Computed values

Compound  Space group  Theory  Result
Ta₂RhC (tantalum rhodium carbide)  R3̄m  r²SCAN  formation energy -0.57 eV/atom
MnBr₂·2H₂O  C2/m  r2SCAN+U+rVV10  magnetization M 0.00 μ_B/atom
Y₄Ir₇Ge₆ (yttrium iridium germanide)  Im3̄m  r²SCAN  volume-specific absorption cross-section σ_abs/V of a small sphere in H₂O (400–700 nm) 8.1 μm²/μm³; volume-specific absorption cross-section σ_abs/V of a small sphere in H₂O (700–1350 nm) 2.8 μm²/μm³
Sr₂TiPd₃As₄ (strontium titanium palladium arsenide)  P4̄m2  r²SCAN  formation energy -0.92 eV/atom
intermetallic ScTi₂Pt₉  P4/mmm  r²SCAN  average Bader volume of Sc 9.1 Å3; average Bader volume of Ti 8.8 Å3; average Bader volume of Pt 17.4 Å3
intermetallic TiAu₂Zn₆  C2/m  r²SCAN  N(EF) 0.31 per eV per atom
Li₂MgNpS₄ (lithium magnesium neptunium sulfide)  P2/m  r²SCAN  volume 19.3 Å3/atom
LaFeRuSi₂ (lanthanum iron ruthenium silicide)  I4̄m2  r²SCAN  B0 117 GPa
intermetallic Ni₂Cu₃Zn₃  Pmmm  r²SCAN  intensity reflection coefficient at 450 nm 59 %; intensity reflection coefficient at 550 nm 62 %; intensity reflection coefficient at 633 nm 60 %; intensity reflection coefficient at 650 nm 59 %
Mg4RuGa5  I4mm  r²SCAN  electric field gradient Vzz at Mg 1.39 ×10²¹ V/m²; Mg quadrupolar asymmetry parameter ηQ 0.27; Mg quadrupolar coupling magnitude 6.68 MHz; highest zero-field quadrupole resonance frequency of the Mg nuclei 1.98 MHz; electric field gradient Vzz at Ru -3.68 ×10²¹ V/m²; Ru quadrupolar asymmetry parameter ηQ 0.00
Cu₂GeSTe₂  Imm2  r²SCAN  formation energy -0.17 eV/atom
intermetallic VNi₉Ga₂  P4/mmm  r²SCAN  magnetization M 0.07 μ_B/atom